the reaction NO* → N* + O* on Si/Ti-terminated C54-TiSi2(131) (axes a < b < c) | harmonic transition-state theory on r2SCAN+rVV10//rev-vdW-DF2 (remark: the same calculation in rev-vdW-DF2 missed its lab check on barriers) | decadic logarithm of the forward rate coefficient in s⁻¹ at 200 °C: 8.4 | decadic logarithm of the forward rate coefficient in s⁻¹ at 300 °C: 9.2 | decadic logarithm of the forward rate coefficient in s⁻¹ at 400 °C: 9.8 | log10 of the reverse rate coefficient in s⁻¹ per surface site at 300 °C, for unit coverages of the reacting species: -20.5
reaction Ru(cod)(CO)3* + O* → Ru(cod)(CO)2* + CO2* on Ru(0001) precovered with 7.5 O per nm², 1.59 nm² cell, cod: 1,5-cyclooctadiene | harmonic transition-state theory on r2SCAN+rVV10//rev-vdW-DF2 (remark: the same calculation in rev-vdW-DF2 missed its lab check on clean surfaces' barriers; a ligand is bound by another atom than usual; the barrier may be too low, as DFT didn't follow the whole path; DFT didn't follow the whole path; may be too fast, as any rise to the separated fragments isn't counted) | log₁₀(k<sub>1</sub>/s⁻¹), forward step, per site with θ = 1 for each adsorbed reactant, T = 200 °C: -7.1 | log₁₀(k<sub>1</sub>/s⁻¹), forward step, per site with θ = 1 for each adsorbed reactant, T = 300 °C: -3.4 | log₁₀(k<sub>1</sub>/s⁻¹), forward step, per site with θ = 1 for each adsorbed reactant, T = 400 °C: -0.9
SiHCl<sub>3</sub>* → SiCl<sub>3</sub>* + H* on Si-precovered Co/Si-terminated CoSi(100) (13.7 Si/nm²), 1.17 nm² cell | harmonic transition-state theory on rev-vdW-DF2 (remark: this method missed its lab check on clean surfaces' barriers; may be too fast, as any rise to the separated fragments isn't counted) | decadic logarithm of the forward rate coefficient in s⁻¹ at 200 °C: 6.5 | decadic logarithm of the forward rate coefficient in s⁻¹ at 300 °C: 7.5 | decadic logarithm of the forward rate coefficient in s⁻¹ at 400 °C: 8.3 | log10 of the reaction probability per gas-surface collision at 300 °C: -4.8
AlI<sub>3</sub>* → AlI<sub>2</sub>* + I*, Al/Ni-terminated NiAl(110), 1.2 iPr-amd nm⁻² precoverage, 1.64 nm² cell, iPr-amd: N,N'-diisopropylacetamidinate | harmonic transition-state theory on RPBE//rev-vdW-DF2 (remark: a bond is so stretched that an adsorbate may be little more than its pieces; an adsorbed state may be short-lived; it may split as it lands; no saddle was found on the path; may be too fast, as any rise to the separated fragments isn't counted; the reactant is unbound in this method, so this means little) | decadic logarithm of the forward rate coefficient in s⁻¹ at 200 °C: 13.0 | decadic logarithm of the forward rate coefficient in s⁻¹ at 300 °C: 13.1 | decadic logarithm of the forward rate coefficient in s⁻¹ at 400 °C: 13.1
surface step Al(acac)(CH<sub>3</sub>)<sub>2</sub>* → Al(CH<sub>3</sub>)<sub>2</sub>* + acac* on the molybdenum (321) surface, acac: acetylacetonate | harmonic transition-state theory on rev-vdW-DF2 (remark: this method missed its lab check on barriers) | decadic logarithm of the forward rate coefficient in s⁻¹ at 200 °C: 12.3 | decadic logarithm of the forward rate coefficient in s⁻¹ at 300 °C: 12.4 | decadic logarithm of the forward rate coefficient in s⁻¹ at 400 °C: 12.5 | log10 of the reverse rate coefficient in s⁻¹ per surface site at 300 °C, for unit coverages of the reacting species: 10.9
elementary step cyclo[C(CH<sub>2</sub>)CHCHCHCH]* → cyclo[C(CH)CHCHCHCH]* + H* on the Hf/N-terminated HfN(100) surface | harmonic transition-state theory on optB88-vdW//rev-vdW-DF2 (remark: the same calculation in rev-vdW-DF2 missed its lab check on barriers) | decadic logarithm of the forward rate coefficient in s⁻¹ at 200 °C: -4.8 | decadic logarithm of the forward rate coefficient in s⁻¹ at 300 °C: -1.8 | decadic logarithm of the forward rate coefficient in s⁻¹ at 400 °C: 0.3 | log10 of the reverse rate coefficient in s⁻¹ per surface site at 300 °C, for unit coverages of the reacting species: 4.4 | log10 of the reaction probability per gas-surface collision at 300 °C: 0.0
the reaction Pt(CH3)2(CO)2* → Pt(CH3)(CO)2* + CH3* on Si-terminated PtSi(011) (axes b < a < c) precovered with 15.8 Si per nm², 1.58 nm² cell | harmonic transition-state theory on optB88-vdW//rev-vdW-DF2 (remark: the same calculation in rev-vdW-DF2 missed its lab check on clean surfaces' barriers; the surface itself rearranges; the barrier may be too high, as the path starts above the reactants' lowest state; the search may have missed a lower arrangement of the layer; may be too fast, as any rise to the separated fragments isn't counted) | decadic logarithm of the forward rate coefficient in s⁻¹ at 200 °C: 4.7 | decadic logarithm of the forward rate coefficient in s⁻¹ at 300 °C: 5.9 | decadic logarithm of the forward rate coefficient in s⁻¹ at 400 °C: 6.8
surface reaction CHCOH_ads → CCOH_ads + H_ads on RuAl(110), Al/Ru termination | harmonic transition-state theory on RPBE//rev-vdW-DF2 | decadic logarithm of the forward rate coefficient in s⁻¹ at 200 °C: 6.1 | decadic logarithm of the forward rate coefficient in s⁻¹ at 300 °C: 7.5 | decadic logarithm of the forward rate coefficient in s⁻¹ at 400 °C: 8.5 | log10 of the reverse rate coefficient in s⁻¹ per surface site at 300 °C, for unit coverages of the reacting species: 7.0 | log10 of the reaction probability per gas-surface collision at 300 °C: 0.0
the reaction cyclo[C(O)CCH2CHCHCHCHCH]* → cyclo[C(O)CCH2CHCHCCHCH]* + H* on Rh(100) | harmonic transition-state theory on rev-vdW-DF2 (remark: this method missed its lab check on barriers) | decadic logarithm of the forward rate coefficient in s⁻¹ at 200 °C: 8.5 | decadic logarithm of the forward rate coefficient in s⁻¹ at 300 °C: 9.3 | decadic logarithm of the forward rate coefficient in s⁻¹ at 400 °C: 9.9 | log10 of the reverse rate coefficient in s⁻¹ per surface site at 300 °C, for unit coverages of the reacting species: 6.6
the reaction Ti(N(CH3)2)2Cl2* → Ti(N(CH3)2)2Cl* + Cl* on Si/Ti-terminated Ti5Si3(0001) | harmonic transition-state theory on r2SCAN+rVV10//rev-vdW-DF2 (remark: the same calculation in rev-vdW-DF2 missed its lab check on barriers; run without spin, with rev-vdW-DF2's change with spin added; the program warned about an electronic state; the barrier may be far too high, as the path may not begin at the reactant's lowest pose; it probably has a faster way to split) | decadic logarithm of the forward rate coefficient in s⁻¹ at 200 °C: 6.9 | decadic logarithm of the forward rate coefficient in s⁻¹ at 300 °C: 7.9 | decadic logarithm of the forward rate coefficient in s⁻¹ at 400 °C: 8.5 | log10 of the reverse rate coefficient in s⁻¹ per surface site at 300 °C, for unit coverages of the reacting species: -4.5 | log10 of the reaction probability per gas-surface collision at 300 °C: 0.0
the reaction Mo(C6H6)2* → Mo(cyclo[CCHCHCHCHCH])(C6H6)* + H* on Mo/Si-terminated tetragonal MoSi2(110) | harmonic transition-state theory on r2SCAN+rVV10//rev-vdW-DF2 (remark: the same calculation in rev-vdW-DF2 missed its lab check on barriers) | decadic logarithm of the forward rate coefficient in s⁻¹ at 200 °C: 9.3 | decadic logarithm of the forward rate coefficient in s⁻¹ at 300 °C: 9.9 | decadic logarithm of the forward rate coefficient in s⁻¹ at 400 °C: 10.3 | log10 of the reverse rate coefficient in s⁻¹ per surface site at 300 °C, for unit coverages of the reacting species: -7.6 | log10 of the reaction probability per gas-surface collision at 300 °C: 0.0
formation of CH<sub>3</sub>O* and H* from CH<sub>3</sub>OH* on the Ir(211) slab with EtCp preadsorbed at a surface density of 1.6 nm⁻², 1.82 nm² cell | harmonic transition-state theory on r2SCAN+rVV10//rev-vdW-DF2 (remark: the same calculation in rev-vdW-DF2 missed its lab check on clean surfaces' barriers) | decadic logarithm of the forward rate coefficient in s⁻¹ at 200 °C: 9.9 | decadic logarithm of the forward rate coefficient in s⁻¹ at 300 °C: 10.4 | decadic logarithm of the forward rate coefficient in s⁻¹ at 400 °C: 10.8 | log10 of the reverse rate coefficient in s⁻¹ per surface site at 300 °C, for unit coverages of the reacting species: 1.6
reaction Al(CH3CH(CH2)CH3)(Cp)* → Al(Cp)* + CH3CH(CH2)CH3* on Al/Cu-terminated η2-CuAl(001) (axes b < c < a) | harmonic transition-state theory on rev-vdW-DF2 (remark: this method missed its lab check on barriers) | decadic logarithm of the forward rate coefficient in s⁻¹ at 200 °C: 8.5 | decadic logarithm of the forward rate coefficient in s⁻¹ at 300 °C: 9.2 | decadic logarithm of the forward rate coefficient in s⁻¹ at 400 °C: 9.7 | log10 of the reverse rate coefficient in s⁻¹ per surface site at 300 °C, for unit coverages of the reacting species: 7.0
decomposition of NiCl<sub>2</sub>* to NiCl* + Cl* over Ni/Si-terminated NiSi(111) in the presence of coadsorbed CH<sub>3</sub> (5.2 nm⁻²), 1.16 nm² cell | harmonic transition-state theory on r2SCAN+rVV10//rev-vdW-DF2 (remark: the same calculation in rev-vdW-DF2 missed its lab check on clean surfaces' barriers; the layer rearranges into a higher form than its reference, and a lower one may exist; it may split as it lands; the barrier may be too high, as the path starts above the reactants' lowest state) | decadic logarithm of the forward rate coefficient in s⁻¹ at 200 °C: 3.1 | decadic logarithm of the forward rate coefficient in s⁻¹ at 300 °C: 4.8 | decadic logarithm of the forward rate coefficient in s⁻¹ at 400 °C: 5.9
reaction CuH* → Cu* + H* on Al/Cu-terminated θ-CuAl2(101) | harmonic transition-state theory on rev-vdW-DF2 (remark: this method missed its lab check on barriers) | decadic logarithm of the forward rate coefficient in s⁻¹ at 200 °C: 12.1 | decadic logarithm of the forward rate coefficient in s⁻¹ at 300 °C: 12.2 | decadic logarithm of the forward rate coefficient in s⁻¹ at 400 °C: 12.4 | log10 of the reverse rate coefficient in s⁻¹ per surface site at 300 °C, for unit coverages of the reacting species: 11.0
fragmentation of surface-bound SiH<sub>3</sub>N(CH<sub>3</sub>)<sub>2</sub> into N(CH<sub>3</sub>)<sub>2</sub> and SiH<sub>3</sub> adsorbates on Si-terminated TaSi<sub>2</sub>(10-12) after preadsorption of 7.9 × 10¹⁴ Cl atoms/cm², 1.53 nm² cell | harmonic transition-state theory on rev-vdW-DF2 (remark: this method missed its lab check on clean surfaces' barriers; the surface itself rearranges; the layer rearranges into a higher form than its reference, and a lower one may exist; an adsorbed state may be short-lived; it may split as it lands; the layer has a lower arrangement that the search missed; may include a further rebuilding of the surface; may be too fast, as any rise to the separated fragments isn't counted) | decadic logarithm of the forward rate coefficient in s⁻¹ at 200 °C: 7.3 | decadic logarithm of the forward rate coefficient in s⁻¹ at 300 °C: 8.4 | decadic logarithm of the forward rate coefficient in s⁻¹ at 400 °C: 9.2